Computed values

a TiO2/SiO2 superlattice (anatase structure, (100) orientation) (1 and 1 cation planes in turn, stress-free, space group P21/m, the ideal anatase cell's axes, single domain at 0 K and fixed strain) was studied in LDA (remark: the same calculation in r2SCAN+rVV10 missed its lab check), where its orientationally averaged static dielectric constant equals 13.7, its out-of-plane εs equals 14.3, its static dielectric constant along a equals 14.4, its static εr along b equals 15.9 and its static dielectric tensor component εcc equals 10.7.

A Ga atom (bonded to 5 O at 1.85 to 2.05 Å) in amorphous In-Ga-Zn oxide (In:Ga:Zn = 1:2:1) (defect-free, quenched sample 4) was studied in HSE06 on r2SCAN geometries (remark: such values missed their lab check; a learned potential made the glass), where its ⁷¹Ga QCC (C_Q) equals 17.0 MHz.

atomic phosphorus adsorbed as a layer on Mo(110) (cell cross-section 1.12 nm^2) was studied in rev-vdW-DF2, where its E_f per adsorbate at 0.9 nm⁻² (average, referenced to PH3(g) and H2(g)) equals -2.44 eV, its E_f per adsorbate at 2.7 nm⁻² (average, referenced to PH3(g) and H2(g)) equals -2.50 eV, its E_f per adsorbate at 5.3 nm⁻² (average, referenced to PH3(g) and H2(g)) equals -2.22 eV, its E_f per adsorbate at 8.0 nm⁻² (average, referenced to PH3(g) and H2(g)) equals -1.98 eV, its E_f per adsorbate at 10.7 nm⁻² (average, referenced to PH3(g) and H2(g)) equals -1.71 eV and its E_f per adsorbate at 12.5 nm⁻² (average, referenced to PH3(g) and H2(g)) equals -1.54 eV.

SiF3I/t-MoSi2(112) (Si-terminated) was studied in optB88-vdW//rev-vdW-DF2 (remark: the same calculation in rev-vdW-DF2 missed its lab check on binding energies), where its harmonic-oscillator adsorption free energy at 10 Pa, 200 °C equals 0.76 eV, its harmonic-oscillator adsorption free energy at 10 Pa, 300 °C equals 1.00 eV and its harmonic-oscillator adsorption free energy at 10 Pa, 400 °C equals 1.24 eV.

Within PBEsol on r2SCAN geometries, Cr substituting for Al at the (110) antiphase boundary in cubic nickel monoaluminide (NiAl) in No. 221 (displacement vector 1/2[1-11], after lateral displacement from the ideal structure) (remark: not checked against measurements) is found to have a segregation energy at the site closest to the fault plane (negative = bound) of -0.094 eV.

RuI3* on Al-terminated RuAl(100) was studied in rev-vdW-DF2 (remark: this method missed its lab check; some starts fell apart, so it may be short-lived), where its ΔE_ads (negative for stable adsorption) equals -5.75 eV and its E_form (ref. Ru(s), HI(g), H2(g)) equals -4.06 eV.

Within LC-ωPBE-D3(BJ)/SMD//B3LYP-D4, the Ge–F bond-breaking reaction in the aqueous acid hydrolysis of Ge(OH)3-F by H3O⁺ (1 M etchant, 3 more waters treated explicitly, associative channel, distinct from the lowest-lying path found) (remark: this method missed its lab check; probably too high, as the hydronium must stay beside the bond) is found to have a Gibbs energy of activation at 25 °C taken as the largest increase from the reactants or any preceding minimum of 76.4 kJ mol⁻¹.

The reaction O-H* + MoCp2H2 → O-MoH2(C5H5)* + CpH (MoCp2H2 = bis(cyclopentadienyl)dihydridomolybdenum) at a full inhibitor layer of bis(dimethylamino)dimethylsilane (bound by SiMe2(NMe2)2 + H* → SiC4H12N* + C2H7N; 1.8 per nm²), less one molecule per cell, on amorphous Al2O3 with 7.2 OH per nm² (1.11 nm² cell, gas at 10 Pa) was studied in transition-state theory on HSE06-D3(BJ)//r2SCAN+rVV10 (remark: not checked against measurements; one patch of a glass that a learned potential made; the slab has a lower form; with estimated vibrations), where its activation energy of the reaction from the adsorbed state, from the local Arrhenius slope at 250 °C equals 2.14 eV, its log10 of the first-order rate constant for reaction of the adsorbed species, in s⁻¹, at 250 °C equals -9.1, its log10(k_−1/s⁻¹) for the reverse step at 250 °C equals 7.8 and its base-10 logarithm of the reactive sticking coefficient, 250 °C equals -15.2.

Within LDA + Kubo-Greenwood on PBEsol geometries, anti-site disordering in cubic osmium monosilicide (OsSi) in No. 221 (S_LRO = 0.75, versus 1 for the ordered crystal and 0 for random site occupancy, static ions, orientational average) (remark: not checked against measurements; the true value may be far higher, owing to localization; run without spin, though such a defect may be magnetic; spin-orbit coupling, which is left out, would probably raise it; the lattice partly rebuilt itself on relaxing) is found to have a residual resistivity ρ0 of 287 micro-ohm cm.

A Si atom (bonded to 3 Si at 2.30 to 2.36 Å; 0.0 Å from the defect's centre; 1.8 Å into the Si from the interface) at a Si dangling bond (backed by three Si, a centre of the Pb family) (charge -1; 1.8 Å into the Si from the interface) in a stack of SiO2/Si(110) (model 2) was studied in r2SCAN ΔSCF on HSE06 geometries (remark: atoms' shifts narrowly missed their lab check; one small model of the interface; the frozen core made Si's shifts 12% too large in test molecules), where its Si 2p CLS vs. the average BE inside defect-free Si equals -1.49 eV.

the gas-phase dissociative electron attachment e⁻ + InMe(iPr) → In(iPr)⁻ + CH3 was studied in CCSD(T)//ωB97X-D3(BJ) (remark: not checked against measurements), where its thermochemical threshold at 0 K equals 0.84 eV.

Within binary-encounter-Bethe (BEB) theory on Hartree-Fock orbitals with an ωB97M-V threshold, gaseous HfCl3(OH) (name: trichloro(hydroxo)hafnium) (remark: not checked against measurements; Hartree-Fock's electronic state may differ from DFT's) is found to have an electron-impact ionization rate constant (Maxwellian EEDF, Te = 2 eV) of 1.6e-16 m³/s, an electron-impact ionization rate constant (Maxwellian EEDF, Te = 3 eV) of 1.9e-15 m³/s, an electron-impact ionization rate constant (Maxwellian EEDF, Te = 5 eV) of 1.5e-14 m³/s and an electron-impact ionization rate constant (Maxwellian EEDF, Te = 10 eV) of 9.1e-14 m³/s.

the gas-phase reaction MoCl4 + H2 → MoHCl3 + HCl was studied in transition-state theory on ωB97M(2)//PBE0-D3(BJ) (remark: not checked against measurements; oxidative addition wasn't searched), where its log10(k′/s⁻¹), with k′ the pseudo-first-order rate constant at 100 Pa co-reactant and 200 °C equals -9.9, its log10(k′/s⁻¹), with k′ the pseudo-first-order rate constant at 100 Pa co-reactant and 300 °C equals -7.3 and its log10(k′/s⁻¹), with k′ the pseudo-first-order rate constant at 100 Pa co-reactant and 400 °C equals -5.5.

Within r2SCAN, an In atom (neighbours O at 2.05, 2.12, 2.17, 2.17 and 2.20 Å; nearest metal Zn at 2.96 Å; 2.46 Å from the defect) at an O vacancy (charge +2; the missing O was bonded to 3 In; nearest metals In at 2.3 Å, In at 2.5 Å, In at 3.0 Å, In at 3.2 Å and In at 3.3 Å) in amorphous phase of In-Ga-Zn-O with 5:1:6 cation stoichiometry (remark: such values missed their lab check, which had only other elements; a learned potential made the glass; includes a lasting rearrangement of the glass; the sign means little, as η is near 1) is found to have an indium-115 quadrupolar coupling C_Q of 306 MHz and a quadrupole asymmetry parameter η of 0.90.

Within r2SCAN+rVV10, wurtzite AlN alloyed with Sc at 33.3% of the cation sites ((0001) thin film under -1% biaxial strain, one quasirandom Al32Sc16N48 supercell) is found to have a mean Bader charge on Al atoms of 2.50 e, a mean Bader charge on Sc atoms of 1.88 e and a mean Bader charge on N atoms of -2.29 e.

Within r2SCAN+rVV10, one Ir atom on free-standing monolayer h-BN with a four-atom hole (one N and its three neighbours) whose 6 rim atoms are replaced by O (where it lands) (remark: this method missed its lab check) is found to have a distance from the sheet's mid-plane of 1.93 Å.

An Al-for-In substitution (Al_In) in bixbyite indium sesquioxide in No. 206 (charge +1, spin 1/2, on the In site with 6 O at a mean 2.19 Å, about C2 symmetry, nucleus: In with 6 O at 2.12 to 2.24 Å, 5.1 Å from the atom with the most spin, mean of 2 alike) was studied in r2SCAN on HSE06 geometries, where its e²Qq/h of ¹¹⁵In equals -128 MHz and its site spin magnetisation (Voronoi-cell integration) equals 0.000 electrons.

An O atom (bonded to 1 In and 2 Ga; 1.77 Å from the defect) at interstitial H (charge -1; as a hydroxyl; nearest metals Ga at 2.3 Å, In at 2.4 Å, In at 2.4 Å, Zn at 2.5 Å and Ga at 2.5 Å) in amorphous phase of In-Ga-Zn-O with 2:2:1 cation stoichiometry was studied in LAK on r2SCAN geometries (remark: such values missed their lab check; a learned potential made the glass; it may ionize in a larger cell; metals trap two of the electrons, and in HSE06 such forms are almost never as stable as charge +1), where its NQCC C_Q for ¹⁷O equals 4.66 MHz.

An O atom (bonded to 1 In, 1 Ga and 2 Zn; 3.12 Å from the defect) at interstitial H (charge -1; as H on metal; nearest metals Zn at 1.6 Å, Zn at 1.8 Å, In at 2.7 Å, In at 2.7 Å and Zn at 3.2 Å) in amorphous InGaZnO4 was studied in r2SCAN (remark: such values missed their lab check; a learned potential made the glass; usually not the lowest form at this charge; includes a lasting rearrangement of the glass), where its NQCC C_Q for ¹⁷O equals -3.01 MHz and its quadrupole asymmetry parameter η equals 0.59.

A monovacancy complexed with substitutional vanadium in face-centered cubic iridium (ground-state configuration along the migration path) was studied in RPBE (remark: a rival form or path lies close; the same calculation in PBEsol missed its lab check), where its lowest principal elastic dipole moment (positive sign: defect expands the lattice) equals -14.5 eV, its intermediate eigenvalue of the elastic dipole tensor (positive for lattice expansion) equals -14.5 eV and its largest eigenvalue of the defect force-dipole tensor (positive when the defect expands the lattice) equals -13.7 eV.

Within RPBE, the hcp-Ti(0001)/hcp-Ru(0001) interface (lowest-energy of 3 small configurations, bottom to top, 13:16 surface-cell matching, strain up to 1.1%, close-packed rows rotated 14° between crystals, ~25% of atoms randomly swapped between the two interface planes) (remark: the same calculation in r2SCAN missed its lab check; the mixing is imposed, and needn't be stable) is found to have a work of adhesion (W_adh) between the lower titanium and upper ruthenium slabs, including the energy to unmix the interface of 4.82 J m-2.

A P-for-Hf substitution (P_Hf) in monoclinic hafnium dioxide (-1 charge state, P relaxed off-center, excluding scattering by free carriers, orientationally averaged) was studied in PBEsol (partly with r2SCAN force constants) + T-matrix and Boltzmann transport (remark: the same calculation in r2SCAN missed its lab check on dopants that give free carriers; the defect's scattering is probably a little low; the host's anharmonic force constants fit less well than usual), where its κph (T = 300 K, n_def = 1 × 10¹⁷ cm⁻³) equals 13.1 W/(m K), its lattice component of the thermal conductivity at 300 K with 1 × 10¹⁸ defects per cm³ equals 13.1 W/(m K), its lattice thermal conductivity κl (300 K, 1e19 defects/cm³) equals 12.9 W/(m K), its lattice thermal conductivity κL (300 K, 1e20 defects/cm³) equals 11.1 W/(m K) and its phononic thermal conductivity at 300 K with 1 × 10²¹ defects per cubic centimetre equals 6.25 W/(m K).

Mo(NH3)(PF3) on Mo/N-terminated β-Mo2N(001) was studied in rev-vdW-DF2 (remark: this method missed its lab check; some starts fell apart, so it may be short-lived), where its E_f [Mo(s)/HF(g)/PH3(g)/NH3(g)/H2(g) references] equals -2.07 eV.

An F atom (in F4S, which has no bond to the surface; bonded to S; F-S 1.56 Å; one of 2 alike) of reacted SF6 (split into F4S (with no bond to the surface) and 2 × F (on Si)) on hydrogen-passivated Si(100)-2×1 surface with a single H on every dimer atom (at a coverage of 0.85/nm²) was studied in r2SCAN ΔSCF on r2SCAN+rVV10 geometries (remark: not checked against measurements; other products may be lower; less sure, as electrons probably drifted into a level that the hole pulls down), where its F 1s core-level shift (CLS) from the line of F bound to S in gas-phase SF6 equals -1.66 eV and its F 1s core-level shift minus its initial-state part, relative to F bonded to S in gas-phase SF6 equals -1.81 eV.

Within ωB97M-V/C-PCM//B3LYP-D4, In–As bond cleavage in InCl2(H2O)-AsH2 (a cluster model of InAs) by OH⁻ in aqueous solution (hydrolysis reaction, 3 additional explicit waters, etchant concentration 1 mol/L) (remark: this method missed its lab check; the change with temperature is unreliable; the metal has fewer neighbors than in many solids, so may react far more easily than its film; the metal may hold too few waters; ωB97M-V's barriers on metals are below measured ones) is found to have a per-bond log10 TST rate (rate in s⁻¹) for 1 M etchant at T = 80 °C of -4.6.

Within r2SCAN+rVV10 on rev-vdW-DF2 geometries, an ordered monolayer of the thiol C11H25NS (R-SH → RS* + H*, R = 11-aminoundecyl, H* on a surface anion) on bare Cu2O(111) surface (1-molecule cell, 3.23 molecules/nm²) (remark: not checked against measurements; a non-stoichiometric surface may be more stable; includes a rearrangement of the surface) is found to have an energy of reaction per attached molecule starting from the unfunctionalised substrate and the gas (negative if downhill) of -2.78 eV.

Within PBEsol + Boltzmann transport with a constant mean free path, ZrSiTe in P4/nmm (r2SCAN structure) (remark: not checked against measurements; without dispersion, so weakly bound layers or chains may lie too far apart) is found to have a transverse orbital magnetoresistance Δρ/ρ at Bλ = 100 T nm (averaged over three axes) of 2.8 %, a transverse orbital magnetoresistance Δρ/ρ at Bλ = 1000 T nm (averaged over three axes) of 100 %, a longitudinal orbital MR (three-axis average, field × mean free path = 100 T nm) of 2.4 % and a longitudinal orbital MR (three-axis average, field × mean free path = 1000 T nm) of 60 %.

Within PBEsol on r2SCAN geometries, substitutional Fe solute on the Ga site at the (0001) growth fault (I1) in hexagonal gallium(III) nitride (GaN) in No. 186 (defect charge of 0) (remark: not checked against measurements) is found to have a segregation energy at the site closest to the fault plane (negative = bound) of 0.002 eV and a segregation energy at the lowest-energy site near the fault (negative = bound) of -0.017 eV.

Within ωB97X-D3(BJ), gaseous Sn(NHMe)4 (name: tetrakis(methylamido)tin) is found to have a Sn–N distance (center to ligand) of 2.009 Å, a smallest angle subtended at tin by two bonded nitrogen atoms of 103 ° and a θ_max(N–Sn–N) of 123 °.

The reaction Sr* + F* + Al(CH3)3(g) → Sr(CH3)* + AlF(CH3)2(g) at a top Sr atom (originally bonded to 7 F) on SrF2(111) (1.29 nm^2 surface supercell) was studied in RPBE//r2SCAN+rVV10 (remark: not checked against measurements), where its ΔE_rxn for the ligand-uptake step equals 1.16 eV.

Within RPBE//rev-vdW-DF2, the reaction Rh(acac)(cod)* → Rh(CH3C(O)CHC(CH2)O)(cod)* + H* on Rh(111) precovered with 3.8 NH per nm² (1.57 nm² cell, acac: acetylacetonate, cod: 1,5-cyclooctadiene) (remark: the barrier may be too high, as the path starts above the reactants' lowest state) is found to have a change in apparent activation energy relative to the clean surface, both measured from the gas phase of 1.21 eV.

wurtzite GaN with Li on 8.33% of the cation sites and P on 8.33% of the cation sites (stress-free, one quasi-random Ga40Li4P4N48 cell) was studied in r2SCAN (remark: not checked against measurements), where its ε11^S (static, ⊥ c) equals 10.97 and its static dielectric constant along c at fixed strain equals 12.80.